Computed values

tetragonal Mg1 Ti1 Zn1 (space group P4/nmm), cell parameters taken from MgHfZn
functional: r²SCAN
theoretical band gap: 0.00 eV

orthorhombic ordered Zr₀.₅Ti₀.₅Hf₂TaGe₂ (space group Pmm2)
functional: PBEsol
theoretical band gap: 0.00 eV

rhombohedral As1 Ga2 In5 P6 (space group R3m)
functional: TASK
theoretical band gap: 1.11 eV

rhombohedral O12 Sc6 Te1 (space group R3̄), P = 12 GPa
functional: evGW@r²SCAN
theoretical band gap: 7.12 eV

Cu3AgAl4O8 (space group R-3m)
functional: PBEsol
theoretical band gap: 1.76 eV

SrCoPdO6 (space group P-31m), +2% uniaxial strain along [0001]
functional: PBEsol
theoretical band gap: 0.00 eV

rhombohedral ordered Ge₁.₅Si₁.₅C₂ (space group R3m), P = 4 GPa
functional: HSE06
theoretical band gap: 0.00 eV

trigonal ordered Ta₀.₂₅Nb₀.₇₅Ni₂ (space group P3m1), (101̄0)-plane biaxial strain: -0.5%
functional: PBEsol
theoretical band gap: 0.00 eV